## Bi3Sb5P6Se2 in No. 8
LDA results
remark: doubtful: it includes the strain energy of another functional's geometry
formation energy: 0.02 eV per atom